First-principles data

Ir (Fm-3m), B step (close-packed, with a triangular microfacet) on the (111) surface, unreconstructed, one layer high | LDA on rescaled PBEsol geometries (remark: not checked against measurements; not resolved from the numerical error) | step-step repulsion strength A (energy per length A/w² at step spacing w): 463 meV Å
substrate-free film of 7 cation planes cut parallel to (100) from a halite-type MgO crystal (Fm-3m), 3×3 cell, bare, doped with 1 Ca for Mg per 79 Å² cell, dopants in the outermost cation layer | r2SCAN+rVV10 (remark: not checked against measurements) | effective coordination number averaged over Ca sites: 4.7 | mean distance from Ca to its bonded neighbours: 2.253 angstrom | ⟨q_Bader⟩ of Ca: 1.53 e | mean bond-vector change far from the dopant atoms: 0.00 angstrom
the gas-phase reaction RhCp(vtms)(CO) → RhCp(vtms) + CO, vtms: vinyltrimethylsilane | a collision-limit estimate on ωB97M(2)//PBE0-D3(BJ) (remark: not checked against measurements) | log₁₀ of the upper-bound high-pressure-limit rate coefficient in s⁻¹ at 200 °C: -0.8 | log₁₀ of the upper-bound high-pressure-limit rate coefficient in s⁻¹ at 300 °C: 2.5 | log₁₀ of the upper-bound high-pressure-limit rate coefficient in s⁻¹ at 400 °C: 4.7
Σ5 (210)[001] symmetric tilt grain boundary in fcc Cu, pulled along its normal at 0 K with the lateral lattice held, 30-site bicrystal 3.6 Å across at its narrowest with boundaries 12 Å apart, 450 eV cutoff, strain counted from the clean bicrystal's length | r²SCAN | distance between the Cu-Cu neighbours that the load stretches most (at the highest stress): 3.28 Å | radius of the largest void, to the nearest nucleus (at the highest stress): 2.3 Å | largest lateral slip between neighbouring atoms (at the highest stress): 0.1 Å
the gas-phase reaction Al(CH3CH(CH3)O)(CH3)2 + SiH(NH2)3 → AlH(CH3)2 + Si(NH2)3(OCH(CH3)2), second reactant: a molecular model of a hydride on nitride; surface modeled: silicon nitride | ωB97X-D3(BJ) | Al-H distance (new bond, first product): 1.59 angstrom | Mayer bond index for the Al-H bond formed in the first product: 0.94 | q_Hirshfeld(Al) in product 1: 0.55 e | length of the new silicon–oxygen bond in the second reaction product: 1.65 angstrom | Si–O Mayer bond order in the second product (new bond): 1.15 | Si Hirshfeld charge (product 2): 0.48 e
isolated neutral Be–Nb atom pair, lowest state found, E(AB) − E(A) − E(B) | scalar-relativistic CCSD(T) (remark: not checked against measurements) | V(r = 0.35 Å): 1009.1 eV | V(r = 0.4 Å): 715.3 eV | V(r = 0.45 Å): 517.7 eV | V(r = 0.5 Å): 383.1 eV | V(r = 0.6 Å): 222.8 eV | V(r = 0.7 Å): 136.8 eV
a-Al₂O₃/a-SiO₂ interface with a nearby oxygen vacancy, 0.6 Å from interface 1 on the amorphous Al₂O₃ side | TASK (remark: one site in one model; a metastable level in HSE06; a lower structure may be missing; the same calculation in HSE06 missed its lab check) | +2/+1 trap level above the valence band edge of amorphous Al₂O₃: 2.38 eV
low-density a-InGaZnO₄ (ρ = 5.24 g/cm³), In atom (bonded to 6 O; 3.37 Å from the defect) at interstitial H (charge -1; as a hydroxyl; nearest metals Zn at 2.5 Å, In at 2.7 Å, In at 2.9 Å, Zn at 3.0 Å and In at 3.4 Å) | LAK on r2SCAN geometries (remark: such values missed their lab check, which had only other elements; a learned potential made the glass; the structure isn't a minimum in HSE06; it may ionize in a larger cell; metals trap two of the electrons, and in HSE06 such forms are almost never as stable as charge +1) | ¹¹⁵In nuclear quadrupole coupling constant (C_Q): 232 MHz
SiGe (F-43m) with In on 0.926% of the Ge sites (2.2×10²⁰ cm⁻³), ordered alloy, periodic array of neutral dopants, at the undoped r2SCAN lattice, no spin-orbit coupling | r²SCAN (remark: not checked against measurements) | shift of the valence band maximum on doping, referenced to the host atomic cores: 0.062 eV | unfolded spectral weight of the valence band maximum: 93 % | In character at the top of the valence band: 2.6 % | ΔE_C on doping (host-core aligned): 0.017 eV | unfolded spectral weight of the conduction band minimum: 99 % | fraction of the conduction band edge state on indium: 0.4 %
the aqueous oxidation of the Si-H bond of Si(SiH3)(OH)2-H (a cluster model of silicon) by HO2⁻, 3 further explicit waters, etchant at 1 mol/L, multistep oxidation | ωB97M-V/SMD//B3LYP-D4 (remark: this method missed its lab check) | Gibbs free energy of the reactant complex relative to the separated reactants at 25 °C: -16.0 kJ/mol | Gibbs free energy change at 25 °C from the separated reactants to transition state 1 (Si-O bond-forming step): 13.5 kJ/mol | ΔG(separated reactants → intermediate adduct) at 25 °C: -4.9 kJ/mol | free energy of the second transition state (H–O bond forming, Si–H and O–O bonds breaking, hydrogen transfer) with respect to the isolated reactants at 25 °C: 48.0 kJ/mol | product-complex free energy at 25 °C, referenced to the free reactants: -460.2 kJ/mol
borophosphosilicate glass with a 3:2:14 molar ratio of boron to phosphorus to silicon (model composition Si₂₈B₆P₄O₇₅), reaction P=O + NH3 → P(NH2)-OH of one molecule with one P=O bond, at one 1.45 Å bond picked as typical, with the attacked P bonded to O at 1.45, O at 1.56, O at 1.56 and O at 1.58 Å, and the double bond's O to 1 P, before the molecule comes | r2SCAN+rVV10 (remark: the glass is a bond-switching model) | net Bader charge of the phosphorus atom under attack: 3.77 e | net Bader charge on the double-bond oxygen: -1.46 e
near-interface Ge dangling bond backed by three Ge, GeO₂ on Ge(001), 0.9 Å into the Ge from interface 1, total charge +1, reaction: Ge-H + H on an anion → bare Ge + H2 | r²SCAN (remark: one path at one site in one model; the end is hardly a minimum; a lower spin state wasn't relaxed; not checked against measurements) | reverse activation energy: 0.06 eV | reaction energy ΔE_r (E_FS − E_IS): 1.18 eV